First-principles data

DFT-PBEsol run on cubic titanium trialuminide finished: mean atomic volume = 15 Å³ per atom